Calculated properties

formula & method & remark & result & experiment \\
\hline
Ga$_{0.9375}$In$_{0.0625}$Sb/Ga$_{0.5625}$Al$_{0.4375}$Sb, coherently strained to (001)-oriented GaSb & HSE06 + spin-orbit coupling & - & CBM of Ga0.5625Al0.4375Sb relative to Ga0.9375In0.0625Sb 0.404 eV; VBM of Ga0.9375In0.0625Sb relative to Ga0.5625Al0.4375Sb 0.216 eV; calculated band gap of Ga0.9375In0.0625Sb 0.499 eV; calculated band gap of Ga0.5625Al0.4375Sb 1.12 eV & - \\
In0.125Ga0.875As0.375P0.625/AlP0.1875As0.8125, coherently strained to (001)-oriented AlP0.1875As0.8125 & HSE06 + spin-orbit coupling & - & CBM of AlP0.1875As0.8125 relative to In0.125Ga0.875As0.375P0.625 -0.193 eV; VBM of In0.125Ga0.875As0.375P0.625 relative to AlP0.1875As0.8125 0.417 eV; calculated band gap of In$_{0.125}$Ga$_{0.875}$As$_{0.375}$P$_{0.625}$ 1.77 eV; calculated band gap of AlP0.1875As0.8125 1.99 eV & - \\
Al$_{0.3125}$Ga$_{0.6875}$As$_{0.3125}$Sb$_{0.6875}$/Al$_{0.8125}$Ga$_{0.1875}$As$_{0.1875}$Sb$_{0.8125}$, coherently strained to (001)-oriented GaSb & HSE06 + spin-orbit coupling & - & CBM of Al$_{0.8125}$Ga$_{0.1875}$As$_{0.1875}$Sb$_{0.8125}$ relative to Al$_{0.3125}$Ga$_{0.6875}$As$_{0.3125}$Sb$_{0.6875}$ 0.399 eV; VBM of Al$_{0.3125}$Ga$_{0.6875}$As$_{0.3125}$Sb$_{0.6875}$ relative to Al$_{0.8125}$Ga$_{0.1875}$As$_{0.1875}$Sb$_{0.8125}$ 0.236 eV; calculated band gap of Al$_{0.3125}$Ga$_{0.6875}$As$_{0.3125}$Sb$_{0.6875}$ 0.729 eV; calculated band gap of Al$_{0.8125}$Ga$_{0.1875}$As$_{0.1875}$Sb$_{0.8125}$ 1.36 eV & - \\
Ga$_{0.875}$In$_{0.125}$As/Al$_{0.25}$Ga$_{0.75}$As$_{0.75}$P$_{0.25}$, coherently strained to (001)-oriented GaAs & HSE06 + spin-orbit coupling & - & CBM of Al0.25Ga0.75As0.75P0.25 relative to Ga0.875In0.125As 0.438 eV; VBM of Ga0.875In0.125As relative to Al0.25Ga0.75As0.75P0.25 0.280 eV; calculated band gap of Ga0.875In0.125As 1.09 eV; calculated band gap of Al$_{0.25}$Ga$_{0.75}$As$_{0.75}$P$_{0.25}$ 1.81 eV & - \\
Si0.34375Ge0.65625/Si0.59375Ge0.40625 on Si0.625Ge0.375(001) & HSE06 + spin-orbit coupling & - & CBM of Si$_{0.59375}$Ge$_{0.40625}$ relative to Si$_{0.34375}$Ge$_{0.65625}$ -0.126 eV; VBM of Si$_{0.34375}$Ge$_{0.65625}$ relative to Si$_{0.59375}$Ge$_{0.40625}$ 0.259 eV; calculated band gap of Si$_{0.34375}$Ge$_{0.65625}$ 0.851 eV; calculated band gap of Si$_{0.59375}$Ge$_{0.40625}$ 0.984 eV & - \\
β-Ga$_{1.25}$Al$_{0.75}$O$_3$/β-Al$_{0.75}$In$_{0.5}$Ga$_{0.75}$O$_3$, coherently strained to ($\bar{2}$01)-oriented β-Ga$_2$O$_3$ & a dielectric-dependent hybrid + spin-orbit coupling & - & CBM of β-Al0.75In0.5Ga0.75O3 relative to β-Ga1.25Al0.75O3 -0.359 eV; calculated band gap of β-Ga1.25Al0.75O3 5.73 eV; calculated band gap of β-Al$_{0.75}$In$_{0.5}$Ga$_{0.75}$O$_3$ 4.97 eV & - \\
Ga$_{0.875}$Al$_{0.125}$N/Ga$_{0.625}$Al$_{0.375}$N, coherently strained to (10$\bar{1}$0)-oriented GaN & HSE06 + spin-orbit coupling & - & CBM of Ga0.625Al0.375N relative to Ga0.875Al0.125N 0.242 eV; calculated band gap of Ga0.875Al0.125N 3.42 eV; calculated band gap of Ga0.625Al0.375N 3.82 eV & - \\
Cd$_{0.875}$Zn$_{0.125}$Te/Cd$_{0.4375}$Mg$_{0.5625}$Se$_{0.3125}$Te$_{0.6875}$, coherently strained to (001)-oriented Zn$_{0.25}$Cd$_{0.75}$Te & HSE06 + spin-orbit coupling & - & CBM of Cd0.4375Mg0.5625Se0.3125Te0.6875 relative to Cd0.875Zn0.125Te 0.142 eV; VBM of Cd0.875Zn0.125Te relative to Cd0.4375Mg0.5625Se0.3125Te0.6875 0.516 eV; calculated band gap of Cd0.875Zn0.125Te 1.30 eV; calculated band gap of Cd$_{0.4375}$Mg$_{0.5625}$Se$_{0.3125}$Te$_{0.6875}$ 1.96 eV & - \\
In$_{0.5}$Al$_{0.5}$As$_{0.3125}$P$_{0.6875}$/In$_{0.4375}$Ga$_{0.5625}$As$_{0.875}$P$_{0.125}$, coherently strained to (001)-oriented InP & HSE06 + spin-orbit coupling & - & CBM of In$_{0.4375}$Ga$_{0.5625}$As$_{0.875}$P$_{0.125}$ relative to In$_{0.5}$Al$_{0.5}$As$_{0.3125}$P$_{0.6875}$ -0.641 eV; VBM of In$_{0.5}$Al$_{0.5}$As$_{0.3125}$P$_{0.6875}$ relative to In$_{0.4375}$Ga$_{0.5625}$As$_{0.875}$P$_{0.125}$ -0.450 eV; calculated band gap of In$_{0.5}$Al$_{0.5}$As$_{0.3125}$P$_{0.6875}$ 1.81 eV; calculated band gap of In$_{0.4375}$Ga$_{0.5625}$As$_{0.875}$P$_{0.125}$ 0.720 eV & - \\
Al$_{0.3125}$In$_{0.6875}$P/Al$_{0.875}$In$_{0.125}$As, coherently strained to (001)-oriented In$_{0.375}$Al$_{0.625}$P & HSE06 + spin-orbit coupling & - & CBM of Al0.875In0.125As relative to Al0.3125In0.6875P -0.110 eV; VBM of Al0.3125In0.6875P relative to Al0.875In0.125As -0.162 eV; calculated band gap of Al0.3125In0.6875P 2.10 eV; calculated band gap of Al0.875In0.125As 1.82 eV & - \\
Ge/GaAs on MgS(110) & HSE06 + spin-orbit coupling & this method failed a lab check: barrier for electrons & CBM of GaAs relative to Ge 0.0151 eV & the interface of Ge with GaAs: conduction band offset = 0.27 eV (GaAs's edge is the higher) \\
PbHfO$_3$/Pb$_{0.5}$Sr$_{0.5}$HfO$_3$, coherently strained to (001)-oriented LaInO$_3$ & a dielectric-dependent hybrid + spin-orbit coupling & this method failed a lab check: barrier for electrons & CBM of Pb0.5Sr0.5HfO3 relative to PbHfO3 0.951 eV & - \\
Sr0.5Ba0.5TiO3/Ag0.5K0.5TaO3, coherently strained to (001)-oriented Ag0.5K0.5TaO3 & a dielectric-dependent hybrid + spin-orbit coupling & this method failed a lab check: barrier for electrons & CBM of Ag0.5K0.5TaO3 relative to Sr0.5Ba0.5TiO3 0.182 eV & - \\
AgNb$_{0.75}$Ta$_{0.25}$O$_3$/PbHfO$_3$, coherently strained to (001)-oriented NdScO$_3$ & a dielectric-dependent hybrid + spin-orbit coupling & this method failed a lab check: barrier for electrons & CBM of PbHfO3 relative to AgNb0.75Ta0.25O3 0.784 eV & - \\
KNb$_{0.5}$Ta$_{0.5}$O$_3$/KNbO$_3$, coherently strained to (001)-oriented SrTiO$_3$ & a dielectric-dependent hybrid + spin-orbit coupling & this method failed a lab check: barrier for electrons & CBM of KNbO3 relative to KNb0.5Ta0.5O3 -0.303 eV & - \\
CdSe/Cd$_{0.5625}$Hg$_{0.4375}$Se, coherently strained to (001)-oriented CdSe & HSE06 + spin-orbit coupling & - & CBM of Cd0.5625Hg0.4375Se relative to CdSe -0.520 eV; VBM of CdSe relative to Cd0.5625Hg0.4375Se -0.258 eV; calculated band gap of CdSe 1.39 eV; calculated band gap of Cd0.5625Hg0.4375Se 0.610 eV & - \\
In$_{0.5625}$Ga$_{0.4375}$As$_{0.25}$Sb$_{0.75}$/Al$_{0.0625}$In$_{0.9375}$As, coherently strained to (001)-oriented GaSb & HSE06 + spin-orbit coupling & - & CBM of Al0.0625In0.9375As relative to In0.5625Ga0.4375As0.25Sb0.75 -0.448 eV; VBM of In0.5625Ga0.4375As0.25Sb0.75 relative to Al0.0625In0.9375As 0.606 eV; calculated band gap of In$_{0.5625}$Ga$_{0.4375}$As$_{0.25}$Sb$_{0.75}$ 0.200 eV; calculated band gap of Al0.0625In0.9375As 0.359 eV & - \\
Ga$_{0.1875}$Al$_{0.8125}$As/GaSb$_{0.3125}$As$_{0.6875}$, coherently strained to (001)-oriented GaAs & HSE06 + spin-orbit coupling & - & CBM of GaSb0.3125As0.6875 relative to Ga0.1875Al0.8125As -0.105 eV; VBM of Ga0.1875Al0.8125As relative to GaSb0.3125As0.6875 -0.954 eV; calculated band gap of Ga0.1875Al0.8125As 1.97 eV; calculated band gap of GaSb0.3125As0.6875 0.909 eV & - \\
ZnSe0.0625Te0.9375/Hg0.125Zn0.875Se0.1875Te0.8125 on ZnTe(001) & HSE06 + spin-orbit coupling & - & CBM of Hg$_{0.125}$Zn$_{0.875}$Se$_{0.1875}$Te$_{0.8125}$ relative to ZnSe$_{0.0625}$Te$_{0.9375}$ -0.411 eV; VBM of ZnSe$_{0.0625}$Te$_{0.9375}$ relative to Hg$_{0.125}$Zn$_{0.875}$Se$_{0.1875}$Te$_{0.8125}$ 0.00504 eV; calculated band gap of ZnSe$_{0.0625}$Te$_{0.9375}$ 1.89 eV; calculated band gap of Hg$_{0.125}$Zn$_{0.875}$Se$_{0.1875}$Te$_{0.8125}$ 1.49 eV & - \\
GaAs/AlSb$_{0.0625}$As$_{0.9375}$, coherently strained to (001)-oriented AlAs & HSE06 + spin-orbit coupling & - & CBM of AlSb0.0625As0.9375 relative to GaAs 0.0944 eV; VBM of GaAs relative to AlSb0.0625As0.9375 0.437 eV; calculated band gap of GaAs 1.27 eV; calculated band gap of AlSb0.0625As0.9375 1.80 eV & - \\
Ge/Ge$_{0.53125}$Si$_{0.46875}$, coherently strained to (001)-oriented Si$_{0.03}$Ge$_{0.97}$ & HSE06 + spin-orbit coupling & - & CBM of Ge0.53125Si0.46875 relative to Ge -0.301 eV; VBM of Ge relative to Ge0.53125Si0.46875 0.284 eV; calculated band gap of Ge 0.715 eV; calculated band gap of Ge0.53125Si0.46875 0.698 eV & - \\
β-Ga$_2$O$_3$/β-Al$_{1.25}$In$_{0.5}$Ga$_{0.25}$O$_3$, coherently strained to ($\bar{2}$01)-oriented β-Ga$_2$O$_3$ & a dielectric-dependent hybrid + spin-orbit coupling & - & CBM of β-Al$_{1.25}$In$_{0.5}$Ga$_{0.25}$O$_3$ relative to β-Ga$_2$O$_3$ 0.624 eV; calculated band gap of β-Ga$_2$O$_3$ 5.05 eV; calculated band gap of β-Al$_{1.25}$In$_{0.5}$Ga$_{0.25}$O$_3$ 5.59 eV & - \\
Al$_{0.625}$Ga$_{0.375}$As$_{0.375}$P$_{0.625}$/AlP$_{0.5}$As$_{0.5}$, coherently strained to (110)-oriented AlAs$_{0.375}$P$_{0.625}$ & HSE06 + spin-orbit coupling & - & CBM of AlP0.5As0.5 relative to Al0.625Ga0.375As0.375P0.625 -0.193 eV; VBM of Al0.625Ga0.375As0.375P0.625 relative to AlP0.5As0.5 0.135 eV; calculated band gap of Al$_{0.625}$Ga$_{0.375}$As$_{0.375}$P$_{0.625}$ 2.08 eV; calculated band gap of AlP0.5As0.5 2.02 eV & - \\
Mg0.25Zn0.75Se/Sn0.125Ge0.875, coherently strained to (110)-oriented Sn0.125Ge0.875 & HSE06 + spin-orbit coupling & this method failed a lab check: barrier for electrons & CBM of Sn0.125Ge0.875 relative to Mg0.25Zn0.75Se -0.325 eV & - \\